Crystal, Space group, Case, Method, Remark, Result, experiment
In2GaAl3P6, "P3m1, trigonal", -, DFT (PBEsol), doubtful, mean electronic relative permittivity 9.438; mean lattice thermal conductivity at 300 K 27.76 W/(m K); lattice thermal conductivity across the c axis at 300 K 34.92 W/(m K); lattice thermal conductivity along the c axis at 300 K 13.43 W/(m K); mean lattice thermal conductivity at 300 K with a single isotope of each element 28.03 W/(m K); long-wavelength refractive index (mean over directions) 3.072, -
Fr2AgBiBr3Cl3, "Fmm2, orthorhombic", -, GAM, doubtful: it includes the strain energy of another functional's geometry, formation energy -1.29 eV/atom, -
Cd3ZnTe4, P3m1, -, DFT (PBEsol), -, lowest optical phonon at the zone centre (negative if imaginary) 24.14 cm⁻¹, -
Zn3MoN4, "Pmn21, orthorhombic", (001) in-plane biaxial strain of -2%, DFT (r2SCAN), -, longest distance from Mo to its first shell of neighbours 1.865 Å; strain normal to the (001) plane 1.554 %, -
ordered Cd0.875Hg0.125S, "P3m1, trigonal", -, DFT (r2SCAN), -, lattice constant a 4.168 Å; lattice constant c 27.09 Å; density 5.067 g/cm³; mean distance to the nearest neighbour 2.546 Å, -
ZrSnO4, "C2/c, monoclinic", -, hybrid DFT (HSE06), -, calculated smallest direct gap 5.173 eV, -
IrPt3, "Pm-3m, cubic", -, DFT (r2SCAN), -, volume 15.0 Å³/atom, -
ordered SrS0.2Se0.8, "I4/mmm, tetragonal", at 1 GPa, DFT (PBEsol), -, volume 28.5 Å³/atom, -
Li2TeSeO6F2, "Cm, monoclinic", -, vdW-DF3-opt2, -, volume 14.1 Å³/atom, -
Ba3Sb2S4Te2, R-3m, -, DFT (r2SCAN), -, calculated band gap 0.69 eV, -
ZnAlBiTe, "Cm, monoclinic", -, hybrid DFT (HSE06), -, calculated band gap 0.96 eV, -
WC-type hafnium monosulfide, -, -, DFT (r2SCAN), -, density 10.21 g/cm³; mean distance to the nearest neighbour 2.605 Å; lattice constant a 3.393 Å; lattice constant c 3.435 Å; mean distance from the Hf site to its 6 nearest neighbours 2.605 Å, "a = 3.375, c = 3.435 Å (hexagonal)"
V2PdAuS4, "P-3m1, trigonal", -, hybrid DFT (HSE06), -, calculated band gap 0.00 eV, -
ScAg3As2O8, "C2/m, monoclinic", at 2 GPa, M06-2X, -, calculated smallest direct gap 6.307 eV, -
Pb4HgS3Se2, I4mm, -, DFT (r2SCAN), -, volume 26.8 Å³/atom, -
MgAl2Se4, "I-42m, tetragonal", -, DFT (r2SCAN), -, volume 25.2 Å³/atom, -
Ag3TiRh4, "P4/mmm, tetragonal", -, PET-OMAD-S (machine-learned potential), -, bulk modulus 187 GPa, -
magnesium metasilicate (MgSiO3), "R3c, rhombohedral", -, MVS, -, calculated smallest direct gap 6.892 eV, "MgSiO3 (enstatite, Pbca): band gap 8.8 eV (300 K, normal-incidence specular reflectance)"
B8 aluminum arsenide, -, (0001) in-plane biaxial strain of -2.4%, hybrid DFT (HSE06), -, calculated band gap 0.00 eV, unstrained AlAs (F-43m): band gap 2.13 eV (indirect)
TiMo5, P-3m1, -, hybrid DFT (HSE06), doubtful, density of states within about 0.2 eV of the Fermi level 0.427 states/eV per atom, -
chalcopyrite silver gallium selenide, -, -, DFT-LDA, -, calculated smallest direct gap 0.213 eV, "band gap 1.8 eV (chalcopyrite, 298 K)"
Ag2GeSTe2, Cmc21, -, DFT (PBEsol), -, formation energy -0.06 eV/atom, -
CaYTiPt2, "I-4m2, tetragonal", -, SCAN+rVV10, -, density of states within about 0.2 eV of the Fermi level 0.768 states/eV per atom, -
ScPdCu, "Cmcm, orthorhombic", -, HSE03, -, density of states within about 0.2 eV of the Fermi level 0.573 states/eV per atom, -